compound  system  method  remark  result
SiHF adsorbed on Mo/Si-terminated tetragonal MoSi2(110)  -  optB88-vdW//rev-vdW-DF2  the same calculation in rev-vdW-DF2 missed its lab check  formation energy (against HF(g), SiH4(g) and H2(g)) -2.01 eV
one excess H2O in molecular or dissociated (2 OH) form in a-InGaZnO₄ generated by melt quenching at 270 K/ps  mean over sites beside voids, Fermi level at the conduction band minimum, against water vapour  HISS  a learned potential made the glass; not checked against measurements, and a related check on crystals missed; without dispersion  formation energy (charge 0, as two hydroxyls) -1.57 eV; formation energy (charge 0, as a whole molecule) -0.77 eV
HCO adsorbed on the Rh (111) facet  -  optB88-vdW//rev-vdW-DF2  the same calculation in rev-vdW-DF2 missed its lab check; some starts fell apart, so it may be short-lived  formation energy (against CH4(g), H2O(g) and H2(g)) 1.18 eV
TiBr₂ adsorbate on (021)-oriented C49 TiSi₂ terminated by its Si plane (lattice constants a < c < b)  -  optB88-vdW//rev-vdW-DF2  the same calculation in rev-vdW-DF2 missed its lab check  formation energy (against Ti(s), HBr(g) and H2(g)) -4.06 eV
C vacancy near the interface of SiO2 on 4H-SiC(11-20)  6.8 Å into the 4H-SiC from interface 2, at a site bonded to 4 Si, Fermi level at the VBM of 4H-SiC, against graphite  r2SCAN meta-GGA  one site in one model; not checked against measurements  formation energy (charge +2) 2.33 eV; formation energy (charge +1) 3.48 eV; formation energy (charge 0) 4.81 eV; formation energy (charge -1) 7.16 eV; formation energy (charge -2) 9.51 eV
interstitial Cl in amorphous In-Zn oxide (In:Zn = 5:1)  at a site where it rests at charge -1 as a chloride ion, with Cl bonded to In at 2.48 Å, Zn at 2.78 Å, In at 2.83 Å, Fermi level at the conduction band minimum, against ½Cl2  HSE06 (relaxed in HSE06)  a learned potential made the glass; not checked against measurements; one site in one model  formation energy (charge -1) -1.16 eV
amorphous gallium zinc oxide (1:2 Ga:Zn) with one O replaced by F  O site, d(O–Ga) = 1.86, 1.87 Å and d(O–Zn) = 2.00 Å in the pristine structure, EF = E_CBM, chemical potentials from ½F₂ and ½O₂  HSE06 (relaxed in HSE06)  a learned potential made the glass; not checked against measurements; one site in one model; includes a lasting rearrangement of the glass  formation energy (charge -1) 0.55 eV
TiCpCl2 adsorbed on Al-terminated Al3Ti(110)  -  r2SCAN+rVV10//rev-vdW-DF2  the same calculation in rev-vdW-DF2 missed its lab check; may include the slab's own magnetism  formation energy (against Ti(s), CH4(g), HCl(g) and H2(g)) 1.05 eV
SiH₃SiH₂ adsorbed on the Ru (101̄1) facet  -  r2SCAN+rVV10//rev-vdW-DF2  the same calculation in rev-vdW-DF2 missed its lab check; some starts fell apart, so it may be short-lived  formation energy (against SiH4(g) and H2(g)) -3.06 eV
Ta(NH₂)F₅* on the N-terminated ε-TaN(101̄1) surface  -  r2SCAN+rVV10//rev-vdW-DF2  the same calculation in rev-vdW-DF2 missed its lab check; a bond is so stretched that an adsorbate may be little more than its pieces; some starts fell apart, so it may be short-lived  formation energy (against Ta(s), HF(g), NH3(g) and H2(g)) -10.48 eV
MoF on F-precovered Mo(110) (3.6 F/nm²)  slab area 1.12 × 10⁻¹⁴ cm² per cell  RPBE//rev-vdW-DF2  the same calculation in rev-vdW-DF2 missed its lab check on clean surfaces  formation energy (against Mo(s), HF(g) and H2(g)) -0.34 eV; change in adsorption energy from the clean surface (positive if weaker) 0.00 eV
CH₂C(N)CO adsorbed on the Cu (111) facet  -  rev-vdW-DF2  this method missed its lab check  formation energy (against CH4(g), NH3(g), H2O(g) and H2(g)) 6.16 eV
interstitial chlorine in amorphous indium gallium zinc oxide (In:Ga:Zn = 1:2:1)  site where it relaxes to chloride at q = -1, with a Cl–Ga bond of 2.28 Å and a Cl–In bond of 2.57 Å, Fermi level at the CBM, referenced to ½Cl₂  HSE06 hybrid DFT  a learned potential made the glass; not checked against measurements; one site in one model; includes a lasting rearrangement of the glass  formation energy (charge -1) -1.77 eV
amorphous indium gallium oxide (3:1 In:Ga) with one O replaced by N  where the host O had bonds of 1.91 Å to Ga and 2.20, 2.21 and 2.33 Å to In, Fermi level at the bottom of the conduction band, with respect to 1/2 N₂ and 1/2 O₂  r2SCAN meta-GGA  a learned potential made the glass; not checked against measurements, and a related check on crystals missed; a single hole may be bound too weakly; one site in one model  formation energy (charge 0) 4.92 eV
SiHCH₃ adsorbed on the Si-terminated NbSi₂(101̄2) surface  -  RPBE//rev-vdW-DF2  the same calculation in rev-vdW-DF2 missed its lab check  formation energy (against CH4(g), SiH4(g) and H2(g)) -0.09 eV
H interstitial in an amorphous In-Ga mixed oxide (In:Ga = 1:5 by moles of metal)  4-site average, 1 In and 2 Ga neighboring the hydroxyl O, EF = EC, ½H₂ reference  HSE06 hybrid DFT  a learned potential made the glass; not checked against measurements  formation energy (charge +1) -0.08 eV